{"compound": "FePd5", "system": "(010) film, about 11 Å thick", "method": "HSE03", "work function [eV]": 4.8}
{"compound": "ScHfCu", "space_group": "I4mm", "system": "neutral Hf_i defect, 27-atom simulation cell, with respect to the elemental phases", "method": "vdW-DF3-opt2", "remark": "doubtful: it includes the strain energy of another functional's geometry", "ΔEf [eV]": 2.4}